Relaxed structures from a DFT study of a Si vacancy near the interface of SiO2 on 4H-SiC(1-100)

They can include metastable forms and reference structures, such as a clean host or a free molecule. Learned potentials proposed many of the starting structures, and made any amorphous part.

A periodic cell (C80H4O69Si111), relaxed in r2SCAN:
264
Lattice="12.3112 0 0 0 10.0772 0 -0.1149 0.7693 25.09" pbc="T T T"
C 4.606 7.19 0.148
Si 7.622 5.163 0.178
Si 4.53 5.276 0.17
C 7.76 7.068 0.198
C 1.488 7.179 0.232
H 3.03 10.028 0.172
Si 10.747 5.138 0.341
Si 1.478 5.289 0.306
C 10.741 7.03 0.366
C 6.076 4.572 1.047
Si 6.163 7.769 1.049
Si 6.095 2.688 1.135
Si 3.026 2.778 1.117
C 9.15 4.535 1.12
Si 3.054 7.759 1.121
Si 12.291 2.646 1.155
Si 9.181 2.691 1.222
C 12.298 4.531 1.167
C 3.033 4.672 1.177
Si 9.212 7.753 1.192
Si 12.279 7.755 1.177
C 3.039 9.627 1.194
C 9.189 9.647 1.175
C 12.229 9.633 1.19
C 6.166 9.652 1.157
Si 1.493 0.189 2.037
Si 4.591 0.199 2.017
C 1.524 2.082 2.026
C 4.549 2.097 1.999
Si 7.663 0.183 2.088
Si 10.718 0.18 2.093
C 7.632 2.08 2.066
C 10.739 2.074 2.07
C 6.146 7.111 2.847
Si 3.042 5.244 2.94
Si 6.108 5.211 2.869
Si 9.175 5.204 2.908
Si 12.278 5.193 2.941
C 3.049 7.133 2.906
C 9.203 7.1 2.94
C 12.28 7.094 2.936
Si 1.507 2.698 3.811
Si 4.568 2.703 3.793
Si 7.646 2.697 3.827
Si 10.734 2.694 3.832
C 1.506 4.588 3.833
C 4.581 4.593 3.797
C 7.641 4.585 3.796
C 10.722 4.581 3.809
Si 1.509 7.739 3.811
Si 4.597 7.746 3.771
Si 7.661 7.727 3.808
Si 10.74 7.722 3.828
C 1.489 9.628 3.818
C 4.591 9.635 3.797
C 7.665 9.615 3.845
C 10.726 9.611 3.852
Si 3.041 0.177 4.688
Si 6.12 0.18 4.707
Si 9.195 0.17 4.74
Si 12.266 0.175 4.72
C 3.038 2.073 4.692
C 6.107 2.073 4.689
C 9.194 2.067 4.721
C 12.273 2.071 4.708
Si 1.499 5.215 5.605
Si 4.585 5.219 5.575
Si 7.65 5.214 5.581
Si 10.725 5.211 5.588
C 1.506 7.11 5.592
C 4.587 7.116 5.551
C 7.663 7.106 5.585
C 10.736 7.103 5.6
Si 3.037 2.697 6.464
Si 6.117 2.694 6.461
Si 9.193 2.688 6.497
Si 12.264 2.688 6.484
C 3.044 4.588 6.484
C 6.113 4.581 6.46
C 9.197 4.579 6.477
C 12.257 4.579 6.488
Si 3.055 7.733 6.468
Si 6.119 7.736 6.46
Si 9.198 7.726 6.493
Si 12.276 7.731 6.474
C 3.034 9.622 6.464
C 6.124 9.625 6.476
C 9.199 9.613 6.518
C 12.258 9.618 6.503
C 4.577 2.071 7.324
Si 4.578 10.251 7.342
C 1.487 2.068 7.351
C 7.653 2.061 7.363
C 10.736 2.065 7.413
Si 7.657 10.246 7.397
Si 10.724 10.24 7.422
Si 1.495 10.251 7.358
Si 6.122 5.225 8.232
C 6.131 7.114 8.203
Si 3.054 5.216 8.27
Si 9.183 5.206 8.258
Si 12.257 5.207 8.262
C -0.036 7.104 8.255
C 3.057 7.109 8.256
C 9.21 7.098 8.284
Si 1.48 2.685 9.119
Si 4.584 2.708 9.078
Si 7.653 2.693 9.136
C 1.479 4.576 9.134
C 7.653 4.568 9.094
Si 1.516 7.734 9.126
Si 4.628 7.723 9.138
Si 10.742 7.722 9.11
C 1.483 9.618 9.133
C 4.576 9.611 9.097
Si 10.729 2.684 9.2
C 4.599 4.594 9.162
C 10.715 4.594 9.204
Si 7.647 7.72 9.197
C 7.654 9.62 9.18
C 10.723 9.585 9.253
C 3.039 2.046 9.912
C 6.091 2.074 9.967
Si 3.045 10.223 9.979
Si 6.089 10.27 9.995
C -0.025 2.076 10.106
C 9.187 2.054 10.059
Si -0.023 10.254 10.082
Si 9.156 10.225 10.164
Si 7.619 5.291 10.826
O 10.985 7.027 10.758
Si 1.482 5.218 10.896
C 1.51 7.105 10.913
C 4.647 7.126 10.93
C 7.565 7.078 10.853
Si 4.647 5.243 10.974
Si 10.705 5.206 10.984
Si 3.019 2.704 11.611
Si 6.035 2.7 11.718
C 3.016 4.592 11.738
C 3.03 9.564 11.743
C 6.004 9.7 11.735
Si 9.195 2.67 11.829
C 6.186 4.552 11.848
C 9.111 4.614 11.797
Si -0.002 7.741 11.753
Si 3.114 7.7 11.751
Si 6.245 7.808 11.825
Si -0.029 2.731 11.916
C 12.24 4.639 11.891
C 0.024 9.579 11.861
C 9.414 9.622 12.047
C 4.479 2.101 12.604
Si 4.488 10.279 12.625
C 1.592 2.036 12.65
C 7.57 2.137 12.659
C 10.745 2.05 12.735
Si 1.585 10.195 12.674
C 8.541 9.041 12.91
Si 10.913 10.249 12.876
Si 7.259 10.385 12.873
O 8.675 5.09 13.131
O 3.25 6.951 13.218
O 11.989 7.054 13.187
Si 2.95 5.362 13.434
Si 7.136 4.531 13.487
O 6.443 7.537 13.485
Si 0 5.486 13.575
H 10.696 2.443 13.761
O 7.349 2.927 13.878
O 2.081 2.515 13.958
H 4.45 9.8 14.016
Si 3.727 2.793 14.137
O 1.495 5.336 14.139
O 1.735 9.664 14.199
O 3.92 4.425 14.342
Si 7.517 8.475 14.336
O 11.01 9.829 14.446
O 6.912 10.03 14.456
O 11.351 5.061 14.796
O 6.541 5.163 14.808
O 4.203 2.114 15.496
O 2.915 7.751 15.73
Si 1.856 8.986 15.661
O 7.746 7.951 15.861
O 0.35 8.476 16.021
Si 11.313 9.387 15.978
Si 11.393 4.664 16.371
Si 6.169 5.168 16.366
O 11.096 3.072 16.46
O 5.177 6.434 16.564
O 10.057 8.674 16.665
O 2.377 10.121 16.706
O 11.646 0.588 16.888
Si 4.262 2.861 16.932
Si 4.065 7.543 16.869
O 5.561 3.793 16.971
O 3.035 3.895 17.135
O 0.533 4.928 17.077
O 7.572 5.232 17.106
O 4.699 9.039 17.148
O 10.24 5.456 17.156
Si 8.561 8.389 17.222
Si 11.78 2.036 17.504
O 1.014 2.442 17.745
Si 3.648 10.172 17.727
Si 1.597 3.953 17.841
O 4.243 1.59 17.944
Si 8.855 5.54 17.988
O 7.824 9.669 17.95
O 3.258 7.133 18.221
O 8.669 7.147 18.299
O 11.081 2.176 18.944
O 8.883 4.391 19.15
O 3.184 9.627 19.185
O 1.821 4.384 19.378
Si 8.037 10.227 19.491
Si 3.333 8.048 19.559
O 9.612 9.826 19.625
O 7.9 1.808 19.776
O 4.816 7.809 20.147
Si 8.566 3.269 20.312
O 11.7 8.185 20.342
Si 11.298 2.187 20.549
O 2.086 7.636 20.473
O 7.027 9.332 20.455
Si 10.684 9.401 20.752
Si 1.216 4.367 20.874
O 0.218 3.105 21.032
O 11.546 0.667 21.067
O 9.915 2.818 21.097
O 0.391 5.758 21.061
Si 0.611 7.365 21.067
Si 6.118 8.09 21.058
O 6.936 6.692 21.225
O 7.779 4.191 21.43
O 2.454 4.163 21.933
O 9.678 8.989 21.941
Si 7.797 5.66 22.15
O 9.24 6.435 22.339
O 5.504 8.358 22.526
O 0.609 7.91 22.575
Si 9.376 7.899 23.061
O 2.935 8.96 23.108
Si 2.747 4.51 23.485
Si 1.405 8.794 23.645
Si 4.474 8.929 23.609
O 4.098 5.418 23.75
O 7.306 5.477 23.7
O 0.773 10.31 23.688
O 4.953 10.498 23.741
O 7.64 0.894 23.854
O 10.489 0.866 23.886
O 1.457 5.42 23.897
O 7.999 8.245 23.898
H 10.689 5.49 24.021
O 10.652 8.126 24.041
Si 11.978 1.035 24.562
Si 6.166 1.115 24.552
Si 9.064 1.2 24.596
O 2.857 3.259 24.558
O 5.958 2.725 24.743
O -0.1 2.654 24.763
O 9.074 2.822 24.81

A periodic cell (C80H4O69Si111), relaxed in r2SCAN:
264
Lattice="12.3112 0 0 0 10.0772 0 -0.1149 0.7693 25.09" pbc="T T T"
C 4.629 7.192 0.146
Si 7.641 5.173 0.19
Si 4.558 5.278 0.16
C 7.778 7.076 0.203
C 1.517 7.186 0.231
H 3.067 10.033 0.158
Si 10.775 5.147 0.33
Si 1.509 5.296 0.302
C 10.763 7.039 0.356
C 6.098 4.577 1.046
Si 6.186 7.775 1.049
Si 0.013 2.654 1.141
Si 6.123 2.692 1.124
Si 3.059 2.783 1.114
C 9.179 4.543 1.108
Si 3.084 7.766 1.118
C 6.193 9.657 1.145
Si 9.21 2.699 1.208
C 0.016 4.539 1.153
C 3.066 4.677 1.167
Si -0.006 7.764 1.166
Si 9.237 7.762 1.187
C 3.073 9.634 1.181
C 12.261 9.642 1.176
C 9.218 9.656 1.162
Si 1.528 0.197 2.023
Si 4.621 0.206 2.011
C 1.558 2.089 2.012
C 4.581 2.103 1.993
C 10.77 2.083 2.05
Si 7.691 0.192 2.076
Si 10.75 0.189 2.079
C 7.66 2.087 2.051
C 6.177 7.118 2.842
Si 0.003 5.202 2.927
Si 6.138 5.218 2.864
Si 9.207 5.213 2.897
Si 3.083 5.253 2.928
C 0.003 7.104 2.923
C 3.087 7.14 2.897
C 9.233 7.11 2.932
Si 1.548 2.707 3.795
Si 4.605 2.712 3.788
Si 7.678 2.706 3.813
Si 10.77 2.702 3.813
C 1.55 4.596 3.809
C 4.618 4.602 3.794
C 7.672 4.594 3.782
C 10.756 4.59 3.788
Si 1.549 7.749 3.797
Si 7.692 7.737 3.8
Si 10.775 7.733 3.815
Si 4.633 7.755 3.768
C 1.533 9.637 3.802
C 4.627 9.643 3.79
C 7.695 9.624 3.832
C 10.763 9.621 3.834
Si -0.001 0.185 4.698
Si 3.081 0.187 4.684
Si 6.154 0.19 4.701
Si 9.23 0.179 4.72
C 0.003 2.079 4.679
C 3.077 2.083 4.685
C 6.143 2.084 4.682
C 9.228 2.076 4.695
C 4.629 7.126 5.548
Si 1.554 5.225 5.577
Si 4.629 5.23 5.573
Si 7.684 5.224 5.566
Si 10.767 5.222 5.563
C 1.556 7.12 5.572
C 7.696 7.116 5.575
C 10.776 7.114 5.584
Si 0.002 2.698 6.449
C 0.004 4.587 6.431
C 9.229 4.588 6.444
Si 0.015 7.746 6.446
Si 3.082 2.708 6.459
Si 6.158 2.707 6.457
Si 9.232 2.697 6.471
C 3.093 4.599 6.476
C 6.156 4.595 6.465
Si 3.097 7.744 6.463
Si 6.158 7.748 6.461
Si 9.234 7.739 6.473
C 0.001 9.63 6.473
C 3.082 9.633 6.464
C 6.161 9.636 6.47
C 9.237 9.625 6.49
C 1.532 2.079 7.334
C 4.622 2.085 7.33
C 7.694 2.075 7.347
C 10.784 2.069 7.355
Si 10.774 10.249 7.378
Si 1.54 10.263 7.353
Si 4.624 10.264 7.353
Si 7.7 10.258 7.381
Si 0.02 5.223 8.186
Si 6.17 5.241 8.247
Si 9.226 5.218 8.217
C 0.02 7.119 8.213
C 6.171 7.129 8.212
Si 3.103 5.228 8.266
C 3.1 7.123 8.254
C 9.246 7.109 8.261
Si 1.523 2.699 9.102
Si 4.633 2.719 9.09
Si 7.709 2.709 9.121
Si 10.786 2.694 9.128
C 1.529 4.592 9.103
C 7.709 4.585 9.11
C 10.795 4.598 9.052
Si 1.552 7.749 9.118
Si 4.661 7.737 9.142
Si 10.791 7.738 9.058
C 1.534 9.632 9.135
C 4.628 9.627 9.125
C 4.648 4.609 9.181
Si 7.699 7.736 9.194
C 7.707 9.636 9.151
C 10.779 9.599 9.177
C 3.082 2.057 9.912
C 6.146 2.091 9.985
C 9.253 2.088 9.987
Si 3.088 10.236 10.001
Si 6.166 10.278 10.003
C 0.014 2.086 10.064
Si 9.233 10.226 10.119
Si -0.002 10.266 10.051
O 11.016 7.002 10.664
Si 10.824 5.175 10.784
Si 1.5 5.233 10.873
Si 7.667 5.293 10.861
C 1.517 7.131 10.907
C 7.585 7.071 10.854
Si 4.663 5.258 11.004
C 4.653 7.147 10.953
Si 3.047 2.713 11.611
Si 6.094 2.713 11.745
C 3.025 4.602 11.734
C 9.292 4.65 11.679
Si -0.032 7.763 11.724
Si 9.275 2.673 11.766
C 12.254 4.638 11.785
Si 3.103 7.712 11.779
Si 6.255 7.824 11.754
C -0.046 9.602 11.832
C 3.082 9.585 11.797
C 6.165 9.709 11.786
Si 0.001 2.751 11.874
C 6.234 4.581 11.897
C 9.232 9.796 11.878
C 1.609 2.034 12.627
C 4.52 2.132 12.63
C 7.658 2.195 12.637
Si 4.602 10.309 12.647
Si 7.725 10.374 12.63
C 10.792 2.109 12.722
Si 1.548 10.199 12.662
Si 10.719 10.285 12.767
C 9.602 5.222 12.964
O 11.899 7.118 13.145
O 3.18 6.942 13.241
Si 2.764 5.364 13.432
Si 11.965 5.5 13.502
O 6.401 7.514 13.495
Si 7.065 4.564 13.587
H 10.754 2.525 13.738
O 8.575 5.428 13.763
O 7.533 3.003 13.86
O 2.074 2.454 13.964
O 1.26 5.325 13.98
Si 3.692 2.823 14.149
H 4.646 9.822 14.06
O 1.666 9.652 14.191
O 7.582 9.848 14.244
O 3.726 4.453 14.385
O 10.776 9.833 14.364
Si 7.107 8.393 14.594
O 6.259 5.018 14.87
O 11.329 5.213 14.976
O 4.247 2.164 15.499
Si 1.684 8.971 15.653
O 2.703 7.697 15.777
Si 11.101 9.422 15.891
O 0.151 8.531 15.978
O 7.413 7.935 16.062
O 10.99 3.138 16.511
Si 11.333 4.726 16.489
Si 6.029 5.134 16.451
O 5.032 6.411 16.576
O 9.83 8.662 16.561
O 2.225 10.09 16.716
O 11.387 0.616 16.837
Si 3.889 7.495 16.876
Si 4.183 2.841 16.967
O 2.924 3.835 17.12
O 7.49 5.275 17.077
O 4.549 8.998 17.087
O 5.462 3.796 17.162
O 0.456 4.93 17.242
O 10.171 5.497 17.298
Si 8.433 8.403 17.324
Si 11.646 2.036 17.495
O 0.9 2.385 17.727
Si 3.514 10.134 17.709
O 4.132 1.538 17.93
Si 1.516 3.883 17.886
Si 8.743 5.539 18.035
O 7.722 9.702 18.011
O 3.163 7.092 18.265
O 8.544 7.152 18.369
O 10.999 2.171 18.963
O 8.725 4.371 19.171
O 3.11 9.591 19.182
O 1.824 4.262 19.42
Si 3.293 8.025 19.587
O 9.571 9.786 19.617
Si 7.995 10.225 19.559
O 7.852 1.789 19.848
O 4.799 7.809 20.126
Si 8.504 3.258 20.362
O 11.682 8.162 20.367
O 2.078 7.619 20.536
O 7.002 9.314 20.508
Si 11.25 2.182 20.564
Si 10.657 9.38 20.751
Si 1.201 4.322 20.906
O 11.502 0.656 21.057
O 9.875 2.831 21.117
O 0.172 3.084 21.067
O 0.389 5.729 21.064
Si 0.593 7.338 21.1
Si 6.09 8.058 21.067
O 6.909 6.661 21.214
O 7.736 4.17 21.49
O 9.645 8.988 21.939
O 2.448 4.127 21.951
Si 7.773 5.656 22.169
O 9.218 6.433 22.333
O 5.478 8.307 22.529
O 0.597 7.89 22.604
Si 9.359 7.896 23.062
O 2.944 8.962 23.104
Si 2.771 4.505 23.49
Si 1.417 8.792 23.645
Si 4.48 8.925 23.614
O 4.123 5.416 23.738
O 7.294 5.493 23.716
O 0.787 10.309 23.668
O 4.989 10.487 23.719
O 7.667 0.901 23.84
O 10.516 0.878 23.872
O 1.487 5.426 23.892
O 7.984 8.243 23.894
H 10.718 5.505 24.008
O 10.64 8.133 24.029
Si 12.005 1.044 24.55
Si 6.192 1.116 24.541
Si 9.091 1.209 24.585
O 2.888 3.256 24.558
O -0.067 2.662 24.747
O 5.979 2.726 24.732
O 9.099 2.832 24.794

A periodic cell (C80H4O69Si111, charge -1, net moment 1 μB), relaxed in r2SCAN:
264
Lattice="12.3112 0 0 0 10.0772 0 -0.1149 0.7693 25.09" pbc="T T T"
C 4.617 7.196 0.143
Si 7.627 5.164 0.183
Si 4.534 5.281 0.174
C 7.763 7.07 0.205
C 1.5 7.19 0.239
H 3.05 10.04 0.177
Si 1.485 5.299 0.322
Si 10.754 5.15 0.353
C 10.745 7.043 0.365
Si 6.102 2.697 1.148
Si 3.033 2.788 1.134
C 9.157 4.546 1.13
C 6.081 4.581 1.054
Si 3.068 7.771 1.132
Si 6.17 7.776 1.062
Si 9.19 2.702 1.234
Si 12.299 2.657 1.166
C 12.304 4.544 1.178
C 3.042 4.683 1.189
Si 9.216 7.763 1.202
Si 12.286 7.768 1.183
C 3.053 9.639 1.2
C 12.239 9.646 1.195
C 6.173 9.66 1.165
C 9.197 9.658 1.183
Si 1.506 0.2 2.046
Si 4.6 0.209 2.034
C 1.533 2.094 2.036
C 4.558 2.109 2.015
Si 7.67 0.194 2.1
Si 10.727 0.191 2.105
C 7.639 2.093 2.078
C 10.747 2.086 2.077
Si 6.118 5.227 2.886
Si 9.184 5.221 2.924
C 3.068 7.148 2.919
C 6.156 7.125 2.86
C 12.29 7.111 2.941
Si 12.286 5.21 2.956
Si 3.054 5.26 2.957
C 9.21 7.117 2.95
Si 1.516 2.716 3.825
Si 4.578 2.719 3.813
Si 7.657 2.716 3.844
Si 10.744 2.711 3.843
C 1.517 4.605 3.844
C 4.594 4.61 3.816
C 7.65 4.604 3.812
C 10.73 4.596 3.82
Si 7.672 7.745 3.831
Si 10.75 7.739 3.844
Si 1.521 7.756 3.825
Si 4.616 7.762 3.799
C 1.505 9.644 3.82
C 4.603 9.651 3.813
C 7.672 9.633 3.853
C 10.738 9.63 3.861
Si 3.049 0.193 4.707
Si 6.133 0.195 4.727
Si 12.288 0.196 4.73
C 3.047 2.09 4.706
C 6.119 2.092 4.708
C 9.204 2.091 4.729
C 12.284 2.092 4.714
Si 9.201 0.194 4.75
Si 1.51 5.242 5.62
Si 4.6 5.242 5.6
Si 7.666 5.245 5.604
Si 10.737 5.234 5.605
C 1.519 7.134 5.599
C 4.617 7.137 5.59
C 7.684 7.134 5.61
C 10.748 7.117 5.605
Si 3.045 2.717 6.481
Si 6.13 2.722 6.484
Si 9.213 2.712 6.514
Si 12.271 2.706 6.497
C 3.056 4.608 6.499
C 6.129 4.61 6.489
C 9.208 4.605 6.5
C 12.271 4.597 6.499
Si 3.064 7.754 6.484
Si 6.158 7.759 6.511
Si 9.244 7.772 6.533
Si 12.266 7.77 6.5
C 3.051 9.642 6.481
C 6.136 9.647 6.498
C -0.018 9.65 6.495
C 9.198 9.653 6.513
C 4.588 2.093 7.339
C 1.499 2.089 7.366
C 7.667 2.105 7.385
C 10.749 2.081 7.412
Si 10.746 10.219 7.416
Si 1.508 10.273 7.372
Si 4.589 10.27 7.363
Si 7.672 10.285 7.395
Si -0.037 5.223 8.28
Si 3.062 5.236 8.287
Si 6.136 5.247 8.27
Si 9.198 5.239 8.286
C 0.02 7.104 8.256
C 3.076 7.13 8.268
C 6.178 7.136 8.299
C 9.198 7.118 8.315
Si 10.778 7.822 8.944
Si 1.488 2.699 9.136
Si 4.591 2.726 9.094
Si 1.534 7.749 9.144
C 4.587 9.635 9.123
Si 7.666 2.73 9.167
Si 10.741 2.699 9.203
C 1.495 4.586 9.152
C 4.606 4.614 9.181
C 7.665 4.628 9.153
C 10.726 4.614 9.222
Si 4.63 7.752 9.158
C 1.495 9.636 9.156
C 10.743 9.65 9.227
C 7.671 9.664 9.167
Si 7.704 7.791 9.263
C 3.05 2.06 9.926
C 6.101 2.103 9.977
Si 3.054 10.239 10.011
Si 6.108 10.298 10.008
C -0.016 2.092 10.115
C 9.196 2.074 10.075
Si 9.188 10.232 10.138
Si -0.037 10.27 10.09
O 11.018 7.006 10.776
Si 1.49 5.23 10.913
Si 7.678 5.348 10.906
C 1.523 7.122 10.927
C 4.65 7.144 10.935
Si 4.647 5.26 10.994
Si 10.742 5.265 11
C 7.732 7.274 11.094
Si 3.019 2.713 11.624
Si 6.058 2.722 11.728
Si -0.025 7.735 11.743
Si 9.202 2.723 11.833
C 3.025 4.601 11.758
C 9.149 4.661 11.831
Si 3.111 7.717 11.771
C 3.046 9.586 11.792
C 6.066 9.751 11.761
Si -0.046 2.722 11.929
C 6.208 4.599 11.856
C 12.253 4.634 11.911
Si 6.169 7.886 11.864
C 9.113 9.565 11.908
C 12.246 9.571 11.866
C 8.454 8.167 12.284
C 4.491 2.137 12.613
C 1.583 2.04 12.65
C 10.708 2.022 12.723
C 7.588 2.178 12.655
Si 1.534 10.198 12.679
Si 4.552 10.321 12.659
Si 7.596 10.367 12.668
Si 10.682 10.188 12.778
O 8.677 5.072 13.185
O 3.241 6.953 13.232
O 12.041 7.061 13.205
Si 7.127 4.517 13.512
Si 2.949 5.367 13.453
O 6.215 7.497 13.494
Si 0.016 5.493 13.582
H 10.663 2.372 13.765
O 7.311 2.918 13.903
O 2.075 2.515 13.961
Si 7.651 8.178 14.015
Si 3.718 2.798 14.142
H 4.572 9.864 14.064
O 1.502 5.322 14.171
O 1.713 9.709 14.217
O 7.536 9.826 14.214
O 3.913 4.427 14.371
O 10.805 9.719 14.356
O 11.348 5.077 14.796
O 6.499 5.164 14.809
O 4.164 2.098 15.506
O 7.87 7.788 15.641
O 2.875 7.756 15.725
Si 1.806 8.986 15.655
Si 11.239 9.365 15.878
O 0.291 8.471 15.951
Si 11.363 4.678 16.363
Si 6.123 5.151 16.362
O 11.045 3.092 16.451
O 5.16 6.44 16.582
O 11.603 0.614 16.716
O 10.056 8.646 16.674
O 2.307 10.089 16.749
Si 4.204 2.848 16.937
Si 4.031 7.542 16.857
O 5.495 3.789 16.978
O 2.982 3.885 17.139
O 0.49 4.931 17.101
O 7.536 5.135 17.088
O 10.206 5.465 17.142
Si 8.52 8.319 17.063
O 4.655 9.04 17.151
Si 11.734 2.013 17.439
O 0.962 2.428 17.718
Si 3.596 10.156 17.744
Si 1.546 3.937 17.845
O 7.795 9.606 17.833
O 4.177 1.581 17.957
Si 8.809 5.513 17.951
O 3.214 7.124 18.203
O 8.571 7.118 18.206
O 11.047 2.085 18.894
O 8.861 4.37 19.126
O 3.166 9.6 19.212
O 1.782 4.353 19.387
Si 8.004 10.164 19.382
Si 3.298 8.012 19.557
O 9.569 9.753 19.575
O 7.881 1.76 19.698
O 4.775 7.74 20.146
Si 8.533 3.229 20.266
O 11.653 8.129 20.36
O 6.983 9.282 20.357
Si 11.264 2.132 20.5
O 2.044 7.593 20.46
Si 10.63 9.355 20.723
Si 1.177 4.328 20.884
O 9.881 2.768 21.044
O 0.176 3.061 20.997
Si 6.093 8.058 21.025
O 11.504 10.694 21.028
O 0.359 5.723 21.094
Si 0.58 7.332 21.084
O 6.915 6.665 21.224
O 7.771 4.163 21.408
O 9.628 8.979 21.927
O 2.41 4.128 21.954
Si 7.788 5.633 22.143
O 9.224 6.424 22.331
O 5.497 8.381 22.49
O 0.612 7.906 22.581
Si 9.351 7.891 23.059
O 2.94 8.966 23.106
Si 2.736 4.506 23.497
Si 1.411 8.797 23.648
Si 4.483 8.935 23.601
O 7.31 5.463 23.702
O 0.771 10.312 23.686
O 4.967 10.502 23.741
O 4.089 5.418 23.75
O 7.648 0.904 23.863
O 10.496 0.876 23.89
O 1.456 5.427 23.91
O 7.978 8.239 23.896
H 10.695 5.5 24.032
O 10.631 8.129 24.033
Si 11.985 1.044 24.57
Si 6.173 1.121 24.564
Si 9.072 1.21 24.608
O 2.858 3.263 24.574
O -0.091 2.664 24.77
O 5.962 2.732 24.755
O 9.08 2.832 24.819
